1. V4C2PS in P-6m2: DFT-r2SCAN absorption of a small sphere in water (400 to 700 nm) 16 μm²/μm³, absorption of a small sphere in water (700 to 1350 nm) 6.1 μm²/μm³
2. Ba2Pd5Ge4 in Cmce: DFT-r2SCAN absorption of a small sphere in water (400 to 700 nm) 21 μm²/μm³, absorption of a small sphere in water (700 to 1350 nm) 7.1 μm²/μm³